Calculated properties

gas-phase dissociative electron attachment e⁻ + VCl3(NHtBu) → VCl2(NHtBu) + Cl⁻
functional: ωB97M-V//ωB97X-D3(BJ)
remark: not checked against measurements
thermodynamic threshold (T = 0 K): -0.45 eV

Na-doped wurtzite ZnO with 4.17% cation substitution and compensating O vacancies on 2.08% of O sites, zero stress, single Zn$_{46}$Na$_2$O$_{47}$ SQS, homogeneous polarization switching via the nonpolar h-BN-like phase
functional: r²SCAN
remark: the same calculation in r2SCAN+rVV10 missed its lab check; real films switch at far lower fields
intrinsic switching field from the maximum slope of the energy path, forward: 16.9 MV/cm
intrinsic E$_c$ from the steepest slope of the path (backward): 17.3 MV/cm

180° polarization domain wall on (11-20) in wurtzite-structure Al$_{0.833}$Mg$_{0.083}$Hf$_{0.083}$N, armchair polarity-inversion boundary, single sample of random alloy occupancy over 240 sites
functional: r²SCAN+rVV10
d$_{mean}$(Al) inside a domain: 1.900 Å
d$_{mean}$(Mg) inside a domain: 2.043 Å
d$_{mean}$(Hf) inside a domain: 2.034 Å
average bond length of Al at the domain wall: 1.895 Å
average bond length of Mg at the domain wall: 2.035 Å
average bond length of Hf at the domain wall: 2.033 Å

gaseous NbPhCl4, name: tetrachloro(phenyl)niobium
functional: binary-encounter-Bethe (BEB) theory on Hartree-Fock orbitals with an ωB97M-V threshold
remark: not checked against measurements
peak total electron-impact ionisation cross-section: 27.4 Å²
electron energy E$_{max}$ at peak ionization cross section: 74 eV

rutile-type TiO$_2$–SiO$_2$ superlattice with (101) interfaces, P21/c phase, 3/1 stacking of cation planes, no applied stress, in the undistorted rutile frame
functional: PBEsol on r²SCAN+rVV10 geometries
remark: not checked against measurements
a-axis Born effective charge averaged over the Ti atoms: 5.77 e
mean Born charge of titanium in the b direction: 6.00 e
⟨Z*$_{cc}$⟩ of Ti: 6.64 e
a-axis Born effective charge averaged over the Si atoms: 4.39 e
mean Born charge of silicon in the b direction: 4.27 e
⟨Z*$_{cc}$⟩ of Si: 5.74 e

SiCl(CH$_3$)$_3$(ads) → SiCl(CH$_3$)$_2$(ads) + CH$_3$(ads) on W(110)
functional: RPBE//rev-vdW-DF2
remark: the path may rise further; a lower path, on which other bonds change too, may exist; only an estimate, as no saddle converged; further bonds break past the saddle; the reactant is unbound in this method, so this means little
activation barrier relative to the adsorbed reactant: 1.09 eV

amorphous indium-zinc oxide (2:1 In:Zn), H atom (neighbours Zn at 1.78 Å (which has 3 O), In at 2.06 Å (6 O); nearest O at 2.56 and 2.60 Å) at an O vacancy with one H 2.7 Å away (charge -1; as H on metal; the missing O was bonded to 3 In and 1 Zn; the metals nearest to the vacant site are In at 1.5 Å, In at 2.1 Å, Zn at 2.2 Å, In at 2.4 Å and In at 3.7 Å)
functional: HSE06 on r²SCAN geometries
remark: such values missed their lab check, which had only other elements; a learned potential made the glass; it may ionize in a larger cell; metals trap two of the electrons, and in HSE06 such forms are almost never as stable as charge +1
²H quadrupole coupling constant C_Q: 0.028 MHz
EFG asymmetry parameter η: 0.53

monoclinic ZrO2 (space group P21/c), Ge on Zr's site next to Y on Zr's site, charge -1, atom: Ge with 6 O at 1.85 to 2.11 Å, part of the defect
functional: HSE06 ΔSCF on r²SCAN geometries
remark: such values missed their lab check
Ge 2p core-level binding energy shift relative to substitutional Ge on the Zr site in charge state 0: -0.24 eV

otherwise H-covered Si(001)-2×1, band of the umbrella of SiH3 bonded to C (one mode per cell) at the reacting site after the step Si2H6(g) → SiH3* + SiH3* (at the two atoms of one dimer (bare Si and bare C)), 2.4 nm² cell
functional: GGA-PBEsol
remark: the product may have lower forms
harm. freq.: 871 1/cm

the reaction SiH2Cl2* → SiH2Cl* + Cl* on Si-terminated Mo3Si(110) precovered with 3.7 N(CH3)2 per nm², 1.35 nm² cell
functional: harmonic transition-state theory on rev-vdW-DF2
remark: this method missed its lab check on clean surfaces' barriers; the layer rearranges into a higher form than its reference, and a lower one may exist; the search may have missed a lower arrangement of the layer
base-10 logarithm of the forward reaction rate constant in s⁻¹ at 200 °C: 9.1
base-10 logarithm of the forward reaction rate constant in s⁻¹ at 300 °C: 9.8
base-10 logarithm of the forward reaction rate constant in s⁻¹ at 400 °C: 10.2
log10 of the reverse rate constant in s⁻¹ at 300 °C, per site at unit coverages: 9.2
log10 of the reactive sticking coefficient at 300 °C, neglecting site blocking by the layer: 0.0

HfO$_4$Zr (space group Pc, no. 7), La-for-Hf substitution neighboring a vacancy on the O sublattice, polar orthorhombic phase, Hf and Zr in alternate (001) planes, charge 0, spin 1/2, on the O site with 2 Hf and 1 Zr at a mean 2.11 Å, about C1 symmetry, nucleus: O with 1 Hf at 2.10 Å, 2 Zr at 2.13 to 2.26 Å and 1 La at 2.49 Å, 5.95 Å from the atom with the most spin
functional: HSE
smallest-magnitude principal value of the ¹⁷O hyperfine tensor: -7.18 MHz
¹⁷O principal hyperfine coupling constant (middle by magnitude): -7.19 MHz
principal component of A(¹⁷O) with the largest absolute value: -10.7 MHz
core-polarisation term of the isotropic ¹⁷O HFCC: 0.78 MHz

amorphous mixed oxide of indium, gallium and zinc in the atomic proportions 1:4:1, Ga atom (bonded to 4 O at 1.80 to 1.91 Å), quenched, defect-free, sample ID 6
functional: LAK on r²SCAN geometries
remark: such values missed their lab check; a learned potential made the glass; the sign means little, as η is near 1
⁷¹Ga quadrupole coupling constant (C_Q): 21.5 MHz

Rh in place of one Si atom 3.1 Å below the Si-terminated PtSi(011) surface, axes b < a < c
functional: RPBE on rescaled rev-vdW-DF2 geometries
remark: the same calculation in rev-vdW-DF2 missed its lab check on pure metals
ΔE$_{sub}$ (Rh from Rh(s), Si to Si(s)): 1.27 eV
segregation energy relative to the equivalent site 5.1 Å below the surface (negative if this site is favored): -0.24 eV

Hf on Si's site near the interface of pseudomorphic Si0.75Ge0.25 on Si(001), 2.1 Å into the Si0.75Ge0.25 from interface 1, at a site bonded to 4 Si, Fermi level at the VBM of Si0.75Ge0.25, against hcp Hf and Si
functional: r²SCAN
remark: one site in one model; not checked against measurements
formation energy (q = 0): 2.39 eV

B4 OZn, K-for-Zn substitution, charge 0, spin 1/2, about Cs symmetry, nucleus: Zn with 4 O at 1.95 to 1.98 Å, 4.67 Å from the atom with the most spin, mean of 2 alike
functional: DD-PBE0 on HSE06 geometries
remark: the isotropic part lacks core polarization
isotropic hyperfine coupling constant of ⁶⁷Zn: -2.42 MHz
⁶⁷Zn anisotropic hyperfine constant b (A∥ = a + 2b): 0.54 MHz

alpha-Al$_2$O$_3$, Hf-for-Al substitution neighboring the H interstitial, charge -1, spin 1/2, about C1 symmetry, nucleus: Hf with 1 H at 1.76 Å and 6 O at 2.07 to 2.21 Å, part of the defect and with the most spin
functional: r²SCAN on HSE06 geometries
remark: hardly checked against measurements for such a metal; the orbital term is left out, and may be large; the isotropic part lacks core polarization
¹⁷⁷Hf isotropic hyperfine parameter a$_{iso}$: -80.9 MHz
¹⁷⁷Hf anisotropic hyperfine parameter b (A∥ = a + 2b): 15.4 MHz

three-Ga-backed N dangling-bond trap near Si$_3$N$_4$ on polar-face GaN, 0.9 Å into the GaN from interface 2, the N face, (000-1), of GaN against Si3N4, total charge 0, reaction: N• + H2 → N-H + H
functional: r²SCAN+rVV10
remark: one path at one site in one model; an end point may not be fully relaxed; not checked against measurements
reaction energy referenced to isolated reactants, with the products fully separated: -0.21 eV

HfN (space group Fm-3m, no. 225), Ga-for-N substitution, rich limits from the elemental reference phases or the onset of spontaneous vacancy formation, neglecting secondary compound phases
functional: RPBE on r²SCAN geometries
remark: not checked against measurements
Ga impurity formation energy in the Hf-rich limit, referenced to bulk Ga: 3.54 eV
Ga impurity formation energy in the N-rich limit, referenced to bulk Ga: 4.31 eV

orthorhombic (Pca2_1) Hf$_{0.5}$Zr$_{0.5}$O$_2$(001) ferroelectric capacitor with Ti-terminated TiN(111) electrodes at zero bias, 8 cation planes thick, ordered alloy, rock-salt TiN strained to fit the film, abrupt single-domain model, polarization counted from cubic fluorite, with 1 O removed for each outermost cation at its top interface, at the bottom electrode
functional: spin-polarized r²SCAN+rVV10 on geometries relaxed without spin
remark: the same calculation in r2SCAN+rVV10 missed its lab check; a band edge is near the Fermi level in r2SCAN+rVV10, so carriers may spill into the film; electrons in the film probably pin an interface's barrier; includes any change in the interface's bonding
Φ$_n$(P away from electrode) − Φ$_n$(P toward electrode): 0.37 eV

Sc_Ir in the outermost atomic layer of Ir(100)
functional: r²SCAN+rVV10 on rescaled rev-vdW-DF2 geometries
remark: the same calculation in rev-vdW-DF2 missed its lab check on pure metals; the real surface reconstructs, unlike this one
ΔE$_{sub}$ (Sc from Sc(s), Ir to Ir(s)): -3.21 eV
segregation energy relative to the equivalent site 3.8 Å below the surface (negative if this site is favored): -1.13 eV

amorphous In$_2$O$_3$, In atom (bonded to 6 O at 2.05 to 2.38 Å), quenched, defect-free, sample ID 6
functional: LAK on r²SCAN geometries
remark: such values missed their lab check, which had only other elements; a learned potential made the glass
¹¹⁵In quadrupolar coupling constant C_Q: -250 MHz

aqueous cleavage of the Si-P bond of SiH2(OH)-PH2 (a cluster model of phosphorus-doped silicon) by water (helped by NH3), associative pathway, 3 additional explicit waters, etchant concentration 1 mol/L
functional: ωB97M-V/C-PCM//B3LYP-D4
remark: this method missed its lab check
ΔG of the reactant complex vs. separated reactants (25 °C): 21.0 kJ/mol
Gibbs free energy of the first transition state (Si-O bond formation and H transfer) relative to the separated reactants at 25 °C: 51.5 kJ/mol
relative free energy ΔG of the adduct IM1 at 25 °C (separated reactants taken as zero): 36.6 kJ/mol
Gibbs energy at 25 °C of the second transition state, where the silicon–phosphorus bond breaks, referenced to infinitely separated reactants: 39.6 kJ/mol
second-intermediate free energy referenced to the free reactants (bond broken, entering group bonded to the centre, 25 °C): 10.3 kJ/mol
free energy of the H-transfer transition state TS3 relative to the isolated reactants at 25 °C: 21.4 kJ/mol

amorphous InGaZnO$_4$ with a surface OH density of 6.9 nm⁻², loss peak (mostly the bend of OH bonded to Ga and In; the lower in wavenumber of 2 such) in the infrared difference spectrum (after less before, reacting groups only, field normal to the surface, 20 cm-1 line width) of the step O-H* + O-WF5* → (O)2WF4* + HF (earlier: WF6 binds at O-H and loses F as HF), 1.2 nm² surface cell
functional: r²SCAN+rVV10
remark: not checked against measurements; one small patch, and a learned potential made the glass; the product may have lower forms
decrease in IR intensity per cell (single-line equivalent, matched by peak height): 1.8 km/mol

clean (001)-oriented monoclinic HfO$_2$ surface, surface Hf atom (bonded to 6 O; 0.8 Å below the adsorbate-free surface's top heavy atom) beside intact adsorbed CHF3, adsorbate coverage of 0.95 per nm²
functional: HSE06 ΔSCF on r²SCAN+rVV10 geometries
remark: its lab check passed, but had no case like this; the surface is metastable, as it has a lower form; its calibration, in a metal, may not carry over; a bond of the surface opens; less sure for a transition metal in a compound
Hf 4f7/2 BE (vs. E$_{vac}$ of the adsorbate-free surface, one-point calibration to experiment): 21.89 eV

polar orthorhombic (Pca21) ZrO$_2$ with Al on 3.12% of the cation sites and Cl on 1.56% of the anion sites, zero stress, one Zr$_{31}$AlO$_{63}$Cl special quasirandom structure (SQS)
functional: r²SCAN+rVV10
one third of the trace of the static dielectric tensor at fixed strain: 25.4
static dielectric constant for E ∥ a (long axis), clamped cell: 20.8
low-frequency dielectric constant along [010], clamped cell: 27.1
static relative permittivity ε$_r$ along the polar c-axis at constant strain: 28.3

amorphous Ga-Zn oxide (Ga:Zn = 1:2), O atom (bonded to 1 Ga and 2 Zn; 2.98 Å from the defect) (the lower in coupling of 2 such) at an O vacancy with one H 4.0 Å away (charge -1; as H on metal; the missing O was bonded to 1 Ga and 2 Zn; the metals nearest to the vacant site are Zn at 1.4 Å, Zn at 1.7 Å, Ga at 2.1 Å, Ga at 3.1 Å and Zn at 3.2 Å)
functional: r²SCAN
remark: such values missed their lab check; a learned potential made the glass; metals trap two of the electrons, and in HSE06 such forms are almost never as stable as charge +1
¹⁷O QCC (C_Q): -3.66 MHz
EFG asymmetry parameter η: 0.88

aqueous [WO$_2$(C$_2$HO$_4$)$_2$(C$_2$H$_2$O$_4$)(H$_2$O)] complex, distorted octahedral, singlet, ligand bound by 3 carboxyl O, protonated at carboxyl O ×4; ligand, in any protonation state: oxalate
functional: ωB97M-V/SMD//B3LYP-D4 with no outer waters
orbital energy of the HOMO: -10.830 eV
energy of the lowest unoccupied molecular orbital (which may be diffuse): -0.550 eV
solvation free energy (continuum model): -185.9 kJ/mol
dipole magnitude: 7.84 D

ZrN (space group Fm-3m), free-standing 1.13 nm thick (110) film, 7 atomic layers, 300 K, current along [1-10], by projection on atomic spheres
functional: r²SCAN
remark: magnetic here, unlike the bulk, perhaps spuriously
proportion of the total ballistic conductance G$_{bal}$ on the Zr and N atoms of plane 1 from the top: 18.1 %
proportion of the total ballistic conductance G$_{bal}$ on the Zr and N atoms of plane 2 from the top: 10.5 %
proportion of the total ballistic conductance G$_{bal}$ on the Zr and N atoms of plane 3 from the top: 13.7 %
proportion of the total ballistic conductance G$_{bal}$ on the Zr and N atoms of plane 4 from the top: 15.3 %

H-decorated V_N near the interface between Al$_2$O$_3$ and Al$_{0.25}$Ga$_{0.75}$N(0001), interface 1 (Al$_2$O$_3$ on Ga-polar Al$_{0.25}$Ga$_{0.75}$N(0001)), 1.5 Å into the Al$_{0.25}$Ga$_{0.75}$N
functional: TASK
remark: one site in one model; a metastable level in HSE06; includes a wider rearrangement of the stack; its depth differs with its charge; the same calculation in HSE06 missed its lab check
E(0/-1) − E$_V$, with E$_V$ of Al$_{0.25}$Ga$_{0.75}$N: 3.51 eV
E(-1/-2) − E$_V$, with E$_V$ of Al$_{0.25}$Ga$_{0.75}$N: 3.29 eV

step CH$_3$OH* → CH$_3$* + OH* on the θ phase of CuAl$_2$, (101) facet, Al/Cu-terminated
functional: RPBE//rev-vdW-DF2
activation barrier relative to the adsorbed reactant: 1.24 eV
transition-state energy relative to the gas-phase reactant: 1.00 eV

gas-phase dissociative electron attachment e⁻ + AuMe(PF3) → AuMe + PF3⁻
functional: CCSD(T)//ωB97X-D3(BJ)
remark: not checked against measurements
thermodynamic threshold (T = 0 K): 1.87 eV

amorphous mixed oxide of indium, gallium and zinc in the atomic proportions 2:1:2, Ga atom (bonded to 4 O; 2.76 Å from the defect) at interstitial H (charge +1; as a hydroxyl; nearest metals Zn at 2.4 Å, Zn at 2.4 Å, In at 2.5 Å, In at 2.6 Å and Ga at 2.7 Å)
functional: HSE06 on r²SCAN geometries
remark: such values missed their lab check; a learned potential made the glass; the sign means little, as η is near 1
⁷¹Ga quadrupole coupling constant (C_Q): -15.4 MHz